DFT results

formula & case & functional & remark & result \\
\hline
clean (110) surface of molybdenum & reaction MoCl5 → MoCl4* + Cl* at a full inhibitor layer of ethanethiol (bound by EtSH → C2H5S* + ½ H2; 5.9 per nm²), 1.54 nm² of surface per supercell & r2SCAN+rVV10 & not checked against measurements; the inhibitors move aside, over an unknown barrier; the top may be a constrained point on the way into the layer & apparent activation energy relative to the separated reactants -1.26 eV \\
bare Ru(0001) & reaction Ru(EtCp)(NC4H4) → C11H12NRu* + H* (by C-H scission; Ru(EtCp)(NC4H4) = (ethylcyclopentadienyl)(pyrrolyl)ruthenium) at a full inhibitor layer of bis(dimethylamino)dimethylsilane (bound by SiMe2(NMe2)2 → SiC6H17N2* + ½ H2; 1.9 per nm²), 1.57 nm² cell & rev-vdW-DF2//r2SCAN+rVV10 & not checked against measurements; an unconfirmed saddle & apparent activation energy relative to the separated reactants 0.88 eV; Ea from the adsorbed state 1.52 eV; ΔETS = ETS(with inhibitor) − ETS(without inhibitor), best site on each surface 3.95 eV \\
amorphous SiO2 with 4.1 OH per nm² & reaction O-H* + Hf(NMe2)4 → O-Hf(NMe2)3* + HNMe2 (Hf(NMe2)4 = tetrakis(dimethylamido)hafnium) at a full inhibitor layer of 2,2,6,6-tetramethyl-3,5-heptanedione (enol) (bound by Hthd + OH* → C11H19O2* + H2O; 1.4 per nm²), less one molecule per cell,, 1.45 nm² cell & r2SCAN+rVV10 & not checked against measurements; from a constrained structure, not a true saddle; one patch of a glass that a learned potential made; the slab has a lower form & apparent activation energy relative to the separated reactants -1.04 eV; Ea from the adsorbed state 0.15 eV \\
clean (110) surface of tungsten & reaction MeSO3H → CH3O3S* + H* (by C-H scission; MeSO3H = methanesulfonic acid), 1.13 nm² of surface per supercell & RPBE//r2SCAN+rVV10 & r2SCAN+rVV10 missed its lab check on barriers; a lower path may exist & apparent activation energy relative to the separated reactants 0.66 eV \\
amorphous Al2O3 with 7.2×10¹⁴ OH/cm² & reaction O-H* + Mo(NMe2)4 → O-Mo(NMe2)3* + HNMe2 (Mo(NMe2)4 = tetrakis(dimethylamido)molybdenum) at a full inhibitor layer of bis(dimethylamino)dimethylsilane (bound by SiMe2(NMe2)2 + H* → SiC4H12N* + C2H7N; 1.8 per nm²), less one molecule per cell,, 1.11 nm² of surface per supercell & rev-vdW-DF2//r2SCAN+rVV10 & not checked against measurements; an unconfirmed saddle; one patch of a glass that a learned potential made; the slab has a lower form & apparent activation energy relative to the separated reactants -0.53 eV; ΔETS = ETS(with inhibitor) − ETS(without inhibitor), best site on each surface 0.36 eV \\
bare TiN(100) & reaction [C2H5O]* + Mo(PhEt)2 → [C2H5O]Mo(PhEt)* + PhEt (Mo(PhEt)2 = bis(ethylbenzene)molybdenum) at a full inhibitor layer of ethanol (bound by EtOH → C2H5O* + ½ H2; 6.7 per nm²), 1.78 nm² cell & r2SCAN+rVV10 & not checked against measurements; from a constrained structure, not a true saddle & apparent activation energy relative to the separated reactants 2.71 eV \\
hydroxylated m-ZrO2(-111) surface (4.5 bridging OH/nm²) & reaction O-H* + Hf(MeCp)2Me(OMe) → O-Hf(MeCp)2(OMe)* + CH4 (Hf(MeCp)2Me(OMe) = methoxo(methyl)bis(methylcyclopentadienyl)hafnium), 1.33 nm² of surface per supercell & HSE06-D3(BJ)//r2SCAN+rVV10 & r2SCAN+rVV10 missed its lab check on barriers; other bonds change too & apparent activation energy relative to the separated reactants -1.22 eV \\
β-Si3N4(0001) with 6.0 OH and 6.0 NH per nm² & reaction O-[C4H12NSi]* + HfCl4 → O-HfCl3* + [C4H12NSi]Cl at a full inhibitor layer of bis(dimethylamino)dimethylsilane (bound by SiMe2(NMe2)2 + H* → SiC4H12N* + C2H7N; 2.0 per nm²), 1.50 nm² cell & HSE06-D3(BJ)//r2SCAN+rVV10 & not checked against measurements; the slab has a lower form & apparent activation energy relative to the separated reactants 1.42 eV; Ea from the adsorbed state 2.30 eV; energy of the adsorbed products relative to the separated reactants -0.07 eV; ΔE, separated reactants → separated products 0.17 eV \\